1. Zn3RuO4 (I4/mmm, No. 139): DFT-r2SCAN modulus of rigidity 62 GPa, Young's modulus 168 GPa
2. CaRu2O6 (Pnma): DFT-r2SCAN modulus of rigidity 86 GPa, Young's modulus 216 GPa
3. Li2CrNbV2O8 (C2/c, No. 15): r²SCAN+U modulus of rigidity 66 GPa, Young's modulus 168 GPa
4. ErMnRu2B4 (P-6m2): DFT-r2SCAN modulus of rigidity 86 GPa, Young's modulus 220 GPa